{"formula": "ordered InAs0.25P0.75", "sg": "Cm", "xc": "PBEsol", "bulk modulus K [GPa]": 64}
{"formula": "AuSn2Sb", "sg": "R3m", "xc": "PBEsol", "bulk modulus K [GPa]": 66}